Formula, Functional, Remark, Result
"Fd-3m LaMg2(100) on Pm-3m RbHgF3(100), fit 2", r2SCAN+rVV10, -, shortest distance across 1.84 Å
tungsten trioxide (001) (P4/nmm)/AlGa₃N₄ (010) (Cm) [wurtzite (11-20)] stack, r2SCAN+rVV10, -, work of separation 0.793 J/m²; shortest distance across 1.85 Å; interface dipole 0.232 eV
tungsten monoboride (001) (I4₁/amd)/dicesium trisulfide (010) (Cmc2₁) stack, r2SCAN+rVV10, this method failed a lab check: work of separation, work of separation 0.488 J/m²
Fm-3m Au(111) on Fm-3m LiI(100), r2SCAN+rVV10, -, shortest distance across 2.94 Å; interface dipole 0.814 eV